Simulation summary

## Sr2AuO2F (R-3m)
r2SCAN results
B/G ratio: 4.58
speed of sound (longitudinal): 3.48 km s⁻¹
transverse acoustic velocity: 1.43 km s⁻¹
average elastic wave velocity vm: 1.62 km s⁻¹
Debye characteristic temperature: 180 K
minimum lattice thermal conductivity κ_min: 0.49 W/mK

## Sc3ZnN (Pm-3m)
r2SCAN results
remark: metallic, and in good metals electrons carry most of the heat
B/G ratio: 1.24
speed of sound (longitudinal): 7.49 km s⁻¹
transverse acoustic velocity: 4.67 km s⁻¹
average elastic wave velocity vm: 5.15 km s⁻¹
Debye characteristic temperature: 598 K
minimum lattice thermal conductivity κ_min: 1.4 W/mK

## NiPt5Cu4 (P4/mmm)
r2SCAN results
remark: metallic, and in good metals electrons carry most of the heat
B/G ratio: 3.01
speed of sound (longitudinal): 4.45 km s⁻¹
transverse acoustic velocity: 2.13 km s⁻¹
average elastic wave velocity vm: 2.40 km s⁻¹
Debye characteristic temperature: 301 K
minimum lattice thermal conductivity κ_min: 0.86 W/mK

## SrCoNi2 (R-3m)
r2SCAN results
remark: metallic, and in good metals electrons carry most of the heat
B/G ratio: 2.16
speed of sound (longitudinal): 4.47 km s⁻¹
transverse acoustic velocity: 2.39 km s⁻¹
average elastic wave velocity vm: 2.67 km s⁻¹
Debye characteristic temperature: 300 K
minimum lattice thermal conductivity κ_min: 0.73 W/mK

## Fe3Rh4Cu (R-3m)
r2SCAN results
remark: metallic, and in good metals electrons carry most of the heat
B/G ratio: 2.35
speed of sound (longitudinal): 5.80 km s⁻¹
transverse acoustic velocity: 3.02 km s⁻¹
average elastic wave velocity vm: 3.38 km s⁻¹
Debye characteristic temperature: 426 K
minimum lattice thermal conductivity κ_min: 1.2 W/mK

## Y5Ga2Bi2 (Cmce)
r2SCAN+rVV10 results
remark: metallic, and in good metals electrons carry most of the heat
B/G ratio: 1.84
speed of sound (longitudinal): 4.06 km s⁻¹
transverse acoustic velocity: 2.28 km s⁻¹
average elastic wave velocity vm: 2.53 km s⁻¹
Debye characteristic temperature: 251 K
minimum lattice thermal conductivity κ_min: 0.53 W/mK

## Hf4ZrCo5 (P4/mmm)
r2SCAN results
remark: metallic, and in good metals electrons carry most of the heat
B/G ratio: 1.81
speed of sound (longitudinal): 4.74 km s⁻¹
transverse acoustic velocity: 2.67 km s⁻¹
average elastic wave velocity vm: 2.97 km s⁻¹
Debye characteristic temperature: 351 K
minimum lattice thermal conductivity κ_min: 0.88 W/mK

## SiI3 (R-3)
r2SCAN+rVV10 results
B/G ratio: 1.51
speed of sound (longitudinal): 2.00 km s⁻¹
transverse acoustic velocity: 1.18 km s⁻¹
average elastic wave velocity vm: 1.31 km s⁻¹
Debye characteristic temperature: 113 K
minimum lattice thermal conductivity κ_min: 0.20 W/mK

## Pb4Zr3TiO12 (Cm)
r2SCAN results
B/G ratio: 2.56
speed of sound (longitudinal): 4.92 km s⁻¹
transverse acoustic velocity: 2.49 km s⁻¹
average elastic wave velocity vm: 2.79 km s⁻¹
Debye characteristic temperature: 343 K
minimum lattice thermal conductivity κ_min: 0.94 W/mK

## MgPt12In3 (P4/mmm)
r2SCAN results
remark: metallic, and in good metals electrons carry most of the heat
B/G ratio: 3.00
speed of sound (longitudinal): 4.21 km s⁻¹
transverse acoustic velocity: 2.02 km s⁻¹
average elastic wave velocity vm: 2.27 km s⁻¹
Debye characteristic temperature: 269 K
minimum lattice thermal conductivity κ_min: 0.72 W/mK

## La4Bi2Te (I-42d)
r2SCAN+rVV10 results
remark: metallic, and in good metals electrons carry most of the heat
B/G ratio: 2.03
speed of sound (longitudinal): 3.46 km s⁻¹
transverse acoustic velocity: 1.89 km s⁻¹
average elastic wave velocity vm: 2.10 km s⁻¹
Debye characteristic temperature: 195 K
minimum lattice thermal conductivity κ_min: 0.39 W/mK

## CrRhTiO6 (P42nm)
r2SCAN+U results
remark: metallic, and in good metals electrons carry most of the heat
B/G ratio: 2.31
speed of sound (longitudinal): 8.31 km s⁻¹
transverse acoustic velocity: 4.35 km s⁻¹
average elastic wave velocity vm: 4.87 km s⁻¹
Debye characteristic temperature: 669 K
minimum lattice thermal conductivity κ_min: 2.0 W/mK

## Bi2NiPtO6 (R3)
r2SCAN+U results
B/G ratio: 2.52
speed of sound (longitudinal): 4.37 km s⁻¹
transverse acoustic velocity: 2.22 km s⁻¹
average elastic wave velocity vm: 2.49 km s⁻¹
Debye characteristic temperature: 319 K
minimum lattice thermal conductivity κ_min: 0.91 W/mK

## LaYRh2Ga2 (P-3m1)
r2SCAN results
remark: metallic, and in good metals electrons carry most of the heat
B/G ratio: 6.01
speed of sound (longitudinal): 3.97 km s⁻¹
transverse acoustic velocity: 1.47 km s⁻¹
average elastic wave velocity vm: 1.66 km s⁻¹
Debye characteristic temperature: 180 K
minimum lattice thermal conductivity κ_min: 0.51 W/mK

## PdAu2Sb4 (C2/m)
r2SCAN results
remark: metallic, and in good metals electrons carry most of the heat
B/G ratio: 3.62
speed of sound (longitudinal): 3.40 km s⁻¹
transverse acoustic velocity: 1.53 km s⁻¹
average elastic wave velocity vm: 1.72 km s⁻¹
Debye characteristic temperature: 179 K
minimum lattice thermal conductivity κ_min: 0.44 W/mK

## Ca2MgIn (Fm-3m)
r2SCAN results
remark: metallic, and in good metals electrons carry most of the heat
B/G ratio: 1.51
speed of sound (longitudinal): 4.45 km s⁻¹
transverse acoustic velocity: 2.64 km s⁻¹
average elastic wave velocity vm: 2.92 km s⁻¹
Debye characteristic temperature: 283 K
minimum lattice thermal conductivity κ_min: 0.57 W/mK

## Ca2CuO2Cl2 (I4/mmm)
r2SCAN results
B/G ratio: 1.54
speed of sound (longitudinal): 5.41 km s⁻¹
transverse acoustic velocity: 3.19 km s⁻¹
average elastic wave velocity vm: 3.54 km s⁻¹
Debye characteristic temperature: 417 K
minimum lattice thermal conductivity κ_min: 1.0 W/mK

## GaIrS (Pmn21)
r2SCAN results
B/G ratio: 1.59
speed of sound (longitudinal): 5.12 km s⁻¹
transverse acoustic velocity: 3.00 km s⁻¹
average elastic wave velocity vm: 3.33 km s⁻¹
Debye characteristic temperature: 391 K
minimum lattice thermal conductivity κ_min: 0.96 W/mK

## Sr2MgNi3Ge4 (P-4m2)
r2SCAN results
remark: metallic, and in good metals electrons carry most of the heat
B/G ratio: 1.85
speed of sound (longitudinal): 4.89 km s⁻¹
transverse acoustic velocity: 2.74 km s⁻¹
average elastic wave velocity vm: 3.05 km s⁻¹
Debye characteristic temperature: 344 K
minimum lattice thermal conductivity κ_min: 0.83 W/mK

## Y3AuGa3 (C2/m)
r2SCAN results
remark: metallic, and in good metals electrons carry most of the heat
B/G ratio: 1.61
speed of sound (longitudinal): 4.59 km s⁻¹
transverse acoustic velocity: 2.68 km s⁻¹
average elastic wave velocity vm: 2.97 km s⁻¹
Debye characteristic temperature: 313 K
minimum lattice thermal conductivity κ_min: 0.70 W/mK

## SrCaPd2Zn (Imm2)
r2SCAN results
remark: metallic, and in good metals electrons carry most of the heat
B/G ratio: 2.32
speed of sound (longitudinal): 4.03 km s⁻¹
transverse acoustic velocity: 2.11 km s⁻¹
average elastic wave velocity vm: 2.36 km s⁻¹
Debye characteristic temperature: 249 K
minimum lattice thermal conductivity κ_min: 0.57 W/mK

## Cs8HfMo6O24 (C2/m)
r2SCAN results
B/G ratio: 2.60
speed of sound (longitudinal): 2.85 km s⁻¹
transverse acoustic velocity: 1.44 km s⁻¹
average elastic wave velocity vm: 1.61 km s⁻¹
Debye characteristic temperature: 175 K
minimum lattice thermal conductivity κ_min: 0.43 W/mK

## Ta2Nb6W (P-1)
r2SCAN results
remark: metallic, and in good metals electrons carry most of the heat
B/G ratio: 4.41
speed of sound (longitudinal): 4.68 km s⁻¹
transverse acoustic velocity: 1.95 km s⁻¹
average elastic wave velocity vm: 2.21 km s⁻¹
Debye characteristic temperature: 252 K
minimum lattice thermal conductivity κ_min: 0.70 W/mK

## Sc5Mg4 (I4/mmm)
r2SCAN results
remark: metallic, and in good metals electrons carry most of the heat
B/G ratio: 1.70
speed of sound (longitudinal): 5.86 km s⁻¹
transverse acoustic velocity: 3.36 km s⁻¹
average elastic wave velocity vm: 3.73 km s⁻¹
Debye characteristic temperature: 386 K
minimum lattice thermal conductivity κ_min: 0.84 W/mK

## Ta5GaSi2 (I4/mcm)
r2SCAN results
remark: metallic, and in good metals electrons carry most of the heat
B/G ratio: 1.53
speed of sound (longitudinal): 5.56 km s⁻¹
transverse acoustic velocity: 3.29 km s⁻¹
average elastic wave velocity vm: 3.64 km s⁻¹
Debye characteristic temperature: 429 K
minimum lattice thermal conductivity κ_min: 1.1 W/mK

## NiRh2Pt6 (C2/m)
r2SCAN results
remark: metallic, and in good metals electrons carry most of the heat
B/G ratio: 2.63
speed of sound (longitudinal): 4.54 km s⁻¹
transverse acoustic velocity: 2.28 km s⁻¹
average elastic wave velocity vm: 2.56 km s⁻¹
Debye characteristic temperature: 312 K
minimum lattice thermal conductivity κ_min: 0.85 W/mK

## Ag2CdSnTe2Se2 (Fmm2)
r2SCAN+rVV10 results
B/G ratio: 3.98
speed of sound (longitudinal): 3.27 km s⁻¹
transverse acoustic velocity: 1.42 km s⁻¹
average elastic wave velocity vm: 1.60 km s⁻¹
Debye characteristic temperature: 153 K
minimum lattice thermal conductivity κ_min: 0.35 W/mK

## Ca3ZrSi2O9 (P21/c)
r2SCAN results
B/G ratio: 1.97
speed of sound (longitudinal): 7.38 km s⁻¹
transverse acoustic velocity: 4.06 km s⁻¹
average elastic wave velocity vm: 4.53 km s⁻¹
Debye characteristic temperature: 573 K
minimum lattice thermal conductivity κ_min: 1.6 W/mK

## Cu4InAl (F-43m)
r2SCAN results
remark: metallic, and in good metals electrons carry most of the heat
B/G ratio: 2.12
speed of sound (longitudinal): 5.18 km s⁻¹
transverse acoustic velocity: 2.79 km s⁻¹
average elastic wave velocity vm: 3.12 km s⁻¹
Debye characteristic temperature: 388 K
minimum lattice thermal conductivity κ_min: 1.0 W/mK

## Mg2Ir (I4/mmm)
r2SCAN results
remark: metallic, and in good metals electrons carry most of the heat
B/G ratio: 1.53
speed of sound (longitudinal): 4.42 km s⁻¹
transverse acoustic velocity: 2.61 km s⁻¹
average elastic wave velocity vm: 2.89 km s⁻¹
Debye characteristic temperature: 338 K
minimum lattice thermal conductivity κ_min: 0.83 W/mK

## La4ZnSe3 (I4/mmm)
r2SCAN+rVV10 results
remark: metallic, and in good metals electrons carry most of the heat
B/G ratio: 1.90
speed of sound (longitudinal): 4.28 km s⁻¹
transverse acoustic velocity: 2.38 km s⁻¹
average elastic wave velocity vm: 2.65 km s⁻¹
Debye characteristic temperature: 258 K
minimum lattice thermal conductivity κ_min: 0.54 W/mK

## Gd2SiO5 (C2/c)
r2SCAN results
B/G ratio: 1.50
speed of sound (longitudinal): 5.07 km s⁻¹
transverse acoustic velocity: 3.01 km s⁻¹
average elastic wave velocity vm: 3.34 km s⁻¹
Debye characteristic temperature: 413 K
minimum lattice thermal conductivity κ_min: 1.1 W/mK